Calculated properties

When tetragonal SnO$_{2}$ (P42/mnm) with 6.25% of the Sn atoms replaced by Si (1.7×10²¹ cm⁻³) (periodic neutral impurities, r2SCAN lattice of the undoped host, spin-orbit coupling neglected) is calculated with LAK on r²SCAN geometries (remark: not checked against measurements), the number of free carriers per dopant in the host's bands is 0.00. When silicon (space group Fd-3m) with a substitutional carbon concentration of 1.5×10²¹ atoms/cm³ (3.12 at.%) (periodic neutral impurities, r2SCAN lattice of the undoped host, spin-orbit coupling neglected) is calculated with LAK on r²SCAN geometries (remark: not checked against measurements), the number of free carriers per dopant in the host's bands is 0.00. When bulk Ge (Fd-3m) containing Sn_Ge defects at a site fraction of 1.56% (6.8×10²⁰ cm⁻³) (neutral dopants arranged periodically, fixed undoped r2SCAN cell, without spin-orbit interaction, E$_{c}$ evaluated at L) is calculated with DFT (r2SCAN) (remark: not checked against measurements), the number of free carriers per dopant in the host's bands is 0.00. When 4H-SiC (P63mc) with Al on 2.78% of the C sites (1.3×10²¹ cm⁻³) (periodic array of neutral dopants, site beside 4 Si (quasi-cubic), at the undoped r2SCAN lattice, site symmetry 3m, no spin-orbit coupling) is calculated with TASK on r²SCAN geometries (remark: not checked against measurements; another form is close in energy, and other methods may prefer it; one dopant per cell can't show mixed charge states), the number of free carriers per dopant in the host's bands is 0.00. We ran DFT (r2SCAN) on the P63mc phase of ZnO incorporating 1.2×10²¹ Mg atoms per cm³ in place of 2.78% of its Zn atoms (periodic neutral impurities, r2SCAN lattice of the undoped host, spin-orbit coupling neglected) (remark: not checked against measurements) and found that its number of free carriers per dopant in the host's bands is 0.00. When ZnO (P63mc) with Ge on 6.25% of the Zn sites (2.6×10²¹ cm⁻³) (periodic array of neutral dopants, at the undoped r2SCAN lattice, no spin-orbit coupling) is calculated with LAK on r²SCAN geometries (remark: not checked against measurements; one dopant per cell can't show mixed charge states), the number of free carriers per dopant in the host's bands is 0.00. We ran HSE06 on r²SCAN geometries on GaAs (space group F-43m) doped with 6.9×10²⁰ cm⁻³ Bi occupying 3.12% of the As sublattice (periodic neutral impurities, r2SCAN lattice of the undoped host, spin-orbit coupling neglected) (remark: not checked against measurements) and found that its number of free carriers per dopant in the host's bands is 0.00, its calculated band gap of the undoped host is 1.304 eV and its calculated gap between the doped cell's filled and empty bands (at the sampled k-points) is 1.232 eV. When bulk Si (Fd-3m) containing C_Si defects at a site fraction of 1.85% (9.2×10²⁰ cm⁻³) (periodic neutral impurities, r2SCAN lattice of the undoped host, spin-orbit coupling neglected) is calculated with TASK on r²SCAN geometries (remark: not checked against measurements), the number of free carriers per dopant in the host's bands is 0.00. We ran LAK on r²SCAN geometries on SnO2 (P42/mnm) with S on 3.12% of the O sites (1.7×10²¹ cm⁻³) (periodic array of neutral dopants, at the undoped r2SCAN lattice, site symmetry m, no spin-orbit coupling) (remark: not checked against measurements; another form is close in energy, and other methods may prefer it) and found that its number of free carriers per dopant in the host's bands is 0.00. When GaN (P63mc) with Ge on 6.25% of the N sites (2.7×10²¹ cm⁻³) (periodic array of neutral dopants, at the undoped r2SCAN lattice, no spin-orbit coupling) is calculated with HSE06 on r²SCAN geometries (remark: not checked against measurements; one dopant per cell can't show mixed charge states), the number of free carriers per dopant in the host's bands is 0.00. We ran DFT (r2SCAN) on β-Ga2O3 (C2/m) with Al on 4.17% of the Ga sites (1.6×10²¹ cm⁻³) (periodic array of neutral dopants, site beside 6 O, at the undoped r2SCAN lattice, site symmetry m, no spin-orbit coupling) (remark: not checked against measurements; another form is close in energy, and other methods may prefer it) and found that its number of free carriers per dopant in the host's bands is 0.00. When cubic In$_{2}$O$_{3}$ (space group Ia-3) in which Lu replaces 3.12% of the In atoms (9.5×10²⁰ cm⁻³) (periodically repeated neutral dopants, site with 6 O neighbors and point symmetry 2, r2SCAN lattice constants of the pristine host, no SOC) is calculated with HSE06 on r²SCAN geometries (remark: not checked against measurements; another form is close in energy, and other methods may prefer it), the number of free carriers per dopant in the host's bands is 0.00 and the calculated gap between the doped cell's filled and empty bands (at the sampled k-points) is 2.669 eV.